DFT results

DFT (r2SCAN) run on ZnCoON in #129 finished: principal component of the electric field gradient at the nitrogen site = -1.02 ×10²¹ V/m², EFG asymmetry parameter η at the N site = 0.53, N quadrupolar coupling magnitude = 0.505 MHz, highest-frequency N NQR line = 0.446 MHz
DFT (r2SCAN) run on Ca3AuIn3Sn2 in #189 finished: 5s-projected electron count per Sn site in the occupied bands = 1.5, occupied Sn 5s band centre relative to E_F = -7.48 eV, 5p-projected electron count per Sn site in the occupied bands = 3.5, occupied Sn 5p band centre relative to E_F = -2.22 eV
DFT (r2SCAN) run on Ca3Al2N4 in P21/c finished: b-axis electron effective mass = 0.41 m₀, electron m* (∥ c) = 0.42 m₀, effective electron mass along a* = 0.46 m₀
DFT (r2SCAN) run on Sc6P2OS3 in #12 finished: λ_dip (reflectance) = 550 nm, reflectance at the local minimum of the reflection spectrum = 18 %
DFT (r2SCAN) run on Ti3Co4Sn in #123 finished: ε_2^inter(0.5 eV) = 19, ε_2^inter(0.75 eV) = 20, ε_2^inter(1 eV) = 14, ε_2^inter(1.25 eV) = 12, ε_2^inter(1.5 eV) = 15, ε_2^inter(2 eV) = 26
r²SCAN+rVV10 run on La2PdAs2 in P63/mmc finished: C11 = 154 GPa, C12 = 75.4 GPa, C13 = 56.6 GPa, C33 = 124 GPa, C44 = 48.3 GPa
DFT (r2SCAN) run on LaScGaAl in F-43m finished: absorption cross section per particle volume (C_abs/V) for a small sphere immersed in water, 400 to 700 nm = 13 μm²/μm³, absorption cross section per particle volume (C_abs/V) for a small sphere immersed in water, 700 to 1350 nm = 3.4 μm²/μm³
DFT (r2SCAN) run on Ta2V11 in #166 finished: 5d-projected electron count per Ta site in the occupied bands = 4.0, occupied Ta 5d band centre relative to E_F = -1.62 eV, 3d-projected electron count per V site in the occupied bands = 4.0, occupied V 3d band centre relative to E_F = -1.32 eV
DFT (r2SCAN) run on TeSe3O9 in #9 finished: average net Bader charge per Te atom = 3.36 e, average net Bader charge per Se atom = 2.12 e, average net Bader charge per O atom = -1.08 e
DFT (r2SCAN) run on LiBa3NbO6 in #167 finished: energy offset between the first and second valence bands = 0.00 eV
DFT (r2SCAN) run on Ti4VMn5 in P4/mmm finished: worst-axis resistivity scaling figure of merit ρ_0 × λ = 22.4 ×10⁻¹⁶ Ω m², current spin polarization = -40 %
DFT (r2SCAN) run on Co5IrPt6 in Immm finished: average Bader volume of Co = 10.0 Å^3, average Bader volume of Ir = 15.5 Å^3, average Bader volume of Pt = 16.5 Å^3
DFT (r2SCAN) run on Y3CoGa5 in #189 finished: L* value = 77, redness (a*) = 2, CIELAB yellow-blue coordinate b* = 2, C* = 3
hybrid DFT (HSE06) run on ordered NaCuTe0.5Se0.5 in #187 finished: computed E_g = 0.7 eV
DFT (r2SCAN) run on BaZn2 in #74 finished: worst-axis resistivity scaling figure of merit ρ_0 × λ = 26.3 ×10⁻¹⁶ Ω m²
DFT (r2SCAN) run on Co2NiZn in P4mm finished: average Bader volume of Co = 11.1 Å^3, average Bader volume of Ni = 11.4 Å^3, average Bader volume of Zn = 11.5 Å^3